- MnCoF4 (Cmmm), (100) surface, 6.7 Å film: DFT (r2SCAN) (remark: not the ground state) valence band maximum below the vacuum level 5.14 eV
- ZrTiSi2 (Pmc2_1): SevenNet-l3i5 (machine-learned potential) (remark: without LO-TO splitting) ω_max(Γ) 417 1/cm
- Rb3NaMg4F12 (Im-3m), neutral Cu interstitial, 40-atom cell, from the pure elements: DFT (PBEsol) (remark: doubtful: it includes the strain energy of another functional's geometry) ΔE_f 4.72 eV
- Sr2Ca2SiGe (Pmn2_1): PET-MAD-S 1.6 (machine-learned potential) (remark: without LO-TO splitting) ω_max(Γ) 238 1/cm
- Ga5AlP6 (C222), C-on-P substitution (next to 4 Ga), 1 in every 12 substituted: PBEsol+D3(BJ) (remark: doubtful: it includes the strain energy of another functional's geometry) ΔE_sub 2.70 eV
- ZnV2O6 (C2), neutral O vacancy (site 2 of 3), 36-atom cell: vdW-DF2 net spin magnetisation per cell 2 Bohr magnetons, maximum local spin moment 0.926 Bohr magnetons
- Ti2Pd3 (Cmcm), (0 0 1) facet, 6.9-Å-thick slab: DFT (PBE) average nearest-neighbor distance 2.598 Å, geometric slab thickness excluding atomic radii 4.572 Å, min. internuclear distance 2.572 Å
- IrSi (P2_13), Ni-on-Ir substitution, 1 in every 16 substituted: DFT (r2SCAN) (remark: doubtful) ΔE_sub 0.25 eV